DFT results

Compound & Space group & System & Method & Remark & Result \\
\hline
TiWPtCu & P4mm & - & RPBE & - & E$_{form}$ -0.16 eV atom⁻¹ \\
ZrSi3O8 & P-4m2 & +3% biaxial strain in the (001) plane, other dimensions held & GGA-PBEsol & - & avg. NN distance r$_{NN}$ 1.676 Å; shortest O–X distance (X in the first shell) 1.640 Å; largest O–ligand distance in the first coordination shell 1.665 Å \\
ErAs & #216 & - & GGA-PBE & - & magnetic moment 1.50 μB per atom \\
Y$_{2}$GaAlAs$_{4}$ & #8 & - & GGA-PBEsol & - & directionally averaged hole effective mass (harmonic mean) 1.286 mₑ \\
ScGaAl2N4 & Cm & - & DFT-LDA & - & directionally averaged hole effective mass (harmonic mean) 2.207 mₑ \\
CuCl$_{2}$ & #164 & - & PBE+D3 & - & magnetic moment 0.33 μB per atom \\
RuNiCu2 & Cm & +2% biaxial strain in the (100) plane, other dimensions held & GGA-PBE & - & magnetic moment 0.18 μB per atom \\
Cs$_{5}$LiS$_{6}$ & #38 & - & SevenNet-0+D3(BJ) (machine-learned potential) & doubtful: it relaxed to a cell whose proportions differ from the given one's by over 8% & E$_{form}$ -0.99 eV atom⁻¹ \\
In$_{2}$GaP$_{3}$ & #44 & +0.8% axial strain in the [010] direction & GGA-PBE & - & electron effective mass 0.07 mₑ \\
SrSi$_{6}$N$_{8}$ & #44 & - & GGA-PBEsol & - & softest optical mode frequency at q = 0 (negative if unstable) 76.70 1/cm; orientationally averaged electronic relative permittivity ε$_{r}$,∞ 4.673; mean long-wavelength refractive index 2.162 \\
TaNb$_{3}$As$_{2}$P$_{2}$ & #8 & +1.6% axial strain in the [100] direction & GGA-PBE & - & largest Nb–ligand distance in the first coordination shell 2.646 Å; average lateral strain -0.406 % \\
β-Ge$_{3}$N$_{4}$ & - & - & r2SCAN meta-GGA & - & calculated minimum direct energy gap 2.708 eV \\